DFT (PBEsol) run on trigonal CoO₂Zn (space group P3m1, no. 156), spins ferromagnetic finished: net magnetization = 0.75 μB per atom
DFT (PBEsol) run on tetragonal Co₄Ni₃W (space group P-4m2, no. 115) finished: net magnetization = 0.68 μB per atom
DFT (r2SCAN) run on LiMnPO4 (space group Pnma) finished: net magnetization = 0.00 μB per atom
DFT (PBEsol) run on orthorhombic Co₃Fe₄Ni (space group Cmmm, no. 65), -0.75% uniaxial strain along [010] finished: net magnetization = 2.14 μB per atom